Simulation summary

amorphous oxide with a metal composition of In:Ga:Zn = 2:1:1, H atom (neighbours Zn at 1.66 Å (which has 3 O), Zn at 1.77 Å (2 O), In at 2.31 Å (4 O); nearest O at 2.69 and 2.71 Å) at an O vacancy holding one H (charge -1; as H on metal; the missing O was bonded to 2 In and 2 Zn; nearest metals Zn at 1.5 Å, Zn at 2.1 Å, In at 2.5 Å, In at 2.5 Å and In at 2.9 Å) by LAK on r2SCAN geometries (remark: such values missed their lab check, which had only other elements; a learned potential made the glass; it may ionize in a larger cell; metals trap two of the electrons, and in HSE06 such forms are almost never as stable as charge +1; includes a lasting rearrangement of the glass) → C_Q(²H) 0.048 MHz, quadrupolar asymmetry parameter ηQ 0.79
amorphous Ga2O3, H atom (neighbours Ga at 1.55 Å (which has 3 O); nearest O at 2.28 and 2.62 Å) at interstitial H (charge -1; as H on metal; nearest metals Ga at 1.6 Å, Ga at 2.4 Å, Ga at 2.6 Å, Ga at 2.9 Å and Ga at 2.9 Å) by LAK on r2SCAN geometries (remark: such values missed their lab check, which had only other elements; a learned potential made the glass; the structure isn't a minimum in HSE06; usually not the lowest form at this charge) → C_Q(²H) 0.082 MHz, quadrupolar asymmetry parameter ηQ 0.09
amorphous oxide with a metal composition of In:Ga:Zn = 5:1:6, H atom (of a hydroxyl; nearest O at 0.998 and 1.73 Å; its O has Zn at 2.10 Å (which has 4 O), In at 2.28 Å (5 O), In at 2.36 Å (6 O)) at interstitial H (charge +1; as a hydroxyl; nearest metals Zn at 2.5 Å, In at 2.6 Å, In at 2.7 Å, In at 3.1 Å and Ga at 3.2 Å) by HSE06 on r2SCAN geometries (remark: such values missed their lab check, which had only other elements; a learned potential made the glass) → C_Q(²H) 0.202 MHz, quadrupolar asymmetry parameter ηQ 0.05
amorphous-phase InGaZnO₄, H atom (of a hydroxyl; nearest O at 1.015 and 1.55 Å; its O has Ga at 1.88 Å (which has 4 O), Ga at 2.06 Å (6 O), In at 2.57 Å (6 O)) at interstitial H (charge -1; as a hydroxyl; nearest metals Ga at 2.4 Å, Ga at 2.5 Å, Ga at 2.7 Å, In at 2.8 Å and Ga at 2.9 Å) by LAK on r2SCAN geometries (remark: such values missed their lab check, which had only other elements; a learned potential made the glass; it may ionize in a larger cell; metals trap two of the electrons, and in HSE06 such forms are almost never as stable as charge +1) → C_Q(²H) 0.154 MHz, quadrupolar asymmetry parameter ηQ 0.11
amorphous InZnO_x (In/Zn = 1/3), H atom (of a hydroxyl; nearest O at 1.015 and 1.55 Å; its O has Zn at 1.94 Å (which has 4 O), Zn at 1.97 Å (4 O), Zn at 2.09 Å (4 O)) at interstitial H (charge +1; as a hydroxyl; nearest metals Zn at 2.4 Å, Zn at 2.5 Å, Zn at 2.5 Å, Zn at 2.5 Å and In at 2.6 Å) by HSE06 on r2SCAN geometries (remark: such values missed their lab check, which had only other elements; a learned potential made the glass) → C_Q(²H) 0.157 MHz, quadrupolar asymmetry parameter ηQ 0.05
amorphous oxide with a metal composition of In:Ga:Zn = 3:1:2, H atom (of a hydroxyl; nearest O at 0.995 and 1.72 Å; its O has Zn at 1.99 Å (which has 4 O), Zn at 2.04 Å (3 O), In at 2.40 Å (6 O)) at interstitial H (charge -1; as a hydroxyl; nearest metals Zn at 2.4 Å, Zn at 2.4 Å, Zn at 2.5 Å, In at 2.8 Å and In at 2.9 Å) by LAK on r2SCAN geometries (remark: such values missed their lab check, which had only other elements; a learned potential made the glass; metals trap two of the electrons, and in HSE06 such forms are almost never as stable as charge +1) → C_Q(²H) 0.204 MHz, quadrupolar asymmetry parameter ηQ 0.00
amorphous In-Ga-Zn oxide (In:Ga:Zn = 2:2:1), H atom (of a hydroxyl; nearest O at 0.973 and 2.05 Å; its O has Ga at 1.86 Å (which has 4 O), In at 2.31 Å (6 O), Zn at 2.39 Å (5 O)) at interstitial H (charge +1; as a hydroxyl; nearest metals Ga at 2.4 Å, In at 2.5 Å, Zn at 2.8 Å, Ga at 2.9 Å and In at 3.4 Å) by LAK on r2SCAN geometries (remark: such values missed their lab check, which had only other elements; a learned potential made the glass) → C_Q(²H) 0.274 MHz, quadrupolar asymmetry parameter ηQ 0.05
amorphous oxide with a metal composition of In:Ga:Zn = 4:2:3, H atom (of a hydroxyl; nearest O at 0.994 and 1.76 Å; its O has Zn at 1.93 Å (which has 4 O), Zn at 2.20 Å (4 O), In at 2.37 Å (3 O)) at interstitial H (charge -1; as a hydroxyl; nearest metals Zn at 2.5 Å, Zn at 2.5 Å, In at 2.6 Å, In at 2.9 Å and In at 3.0 Å) by HSE06 on r2SCAN geometries (remark: such values missed their lab check, which had only other elements; a learned potential made the glass; it may ionize in a larger cell; metals trap two of the electrons, and in HSE06 such forms are almost never as stable as charge +1) → C_Q(²H) 0.209 MHz, quadrupolar asymmetry parameter ηQ 0.03
amorphous In-Ga-Zn oxide (In:Ga:Zn = 5:1:3), H atom (neighbours In at 1.89 Å (which has 4 O), In at 2.06 Å (5 O); nearest O at 2.80 and 2.85 Å) at an O vacancy holding one H (charge +1; as H on metal; the missing O was bonded to 2 In and 1 Zn; nearest metals In at 2.1 Å, In at 2.1 Å, Zn at 2.2 Å, In at 3.2 Å and Zn at 3.2 Å) by HSE06 on r2SCAN geometries (remark: such values missed their lab check, which had only other elements; a learned potential made the glass) → C_Q(²H) 0.050 MHz, quadrupolar asymmetry parameter ηQ 0.26
amorphous InZnO_x (In/Zn = 5/1), H atom (neighbours In at 1.98 Å (which has 5 O), In at 2.02 Å (5 O); nearest O at 2.46 and 2.52 Å) at interstitial H (charge -1; as H on metal; nearest metals In at 2.0 Å, In at 2.0 Å, In at 2.7 Å, In at 3.1 Å and In at 3.2 Å) by HSE06 on r2SCAN geometries (remark: such values missed their lab check, which had only other elements; a learned potential made the glass; usually not the lowest form at this charge; includes a lasting rearrangement of the glass) → C_Q(²H) 0.043 MHz, quadrupolar asymmetry parameter ηQ 0.10
amorphous oxide with a metal composition of In:Ga:Zn = 1:1:2, H atom (neighbours Zn at 1.65 Å (which has 3 O), In at 2.10 Å (5 O); nearest O at 2.63 and 2.78 Å) at an O vacancy holding one H (charge +1; as H on metal; the missing O was bonded to 1 In and 2 Zn; nearest metals Zn at 1.8 Å, In at 2.0 Å, Zn at 2.8 Å, Zn at 2.9 Å and Zn at 3.0 Å) by r2SCAN (remark: such values missed their lab check, which had only other elements; a learned potential made the glass) → C_Q(²H) 0.043 MHz, quadrupolar asymmetry parameter ηQ 0.64
amorphous In-Ga oxide (In:Ga = 2:1), H atom (of a hydroxyl; nearest O at 0.979 and 2.02 Å; its O has Ga at 1.83 Å (which has 4 O), In at 2.16 Å (6 O)) at interstitial H (charge -1; as a hydroxyl; nearest metals Ga at 2.3 Å, In at 2.6 Å, Ga at 2.7 Å, In at 3.0 Å and Ga at 3.5 Å) by r2SCAN (remark: such values missed their lab check, which had only other elements; a learned potential made the glass; it may ionize in a larger cell; metals trap two of the electrons, and in HSE06 such forms are almost never as stable as charge +1; includes a lasting rearrangement of the glass) → C_Q(²H) 0.253 MHz, quadrupolar asymmetry parameter ηQ 0.06